DFT results

Compound & Space group & Theory & Result \\
\hline
Sr2Au6GeSi & Pmmn & r2SCAN meta-GGA & number of electrons in occupied 5d states per Au atom 9.7; Au 5d-band center vs. EF (occupied states) -4.98 eV; number of electrons in occupied 4s states per Ge atom 1.6; Ge 4s-band center vs. EF (occupied states) -9.36 eV; number of electrons in occupied 4p states per Ge atom 3.4; Ge 4p-band center vs. EF (occupied states) -3.79 eV \\
Ca₂Fe₅B₄ (calcium iron boride) & No. 69 & r2SCAN meta-GGA & number of electrons in occupied 3d states per Fe atom 6.8; Fe 3d-band center vs. EF (occupied states) -2.39 eV; number of electrons in occupied 2p states per B atom 2.8; B 2p-band center vs. EF (occupied states) -3.24 eV \\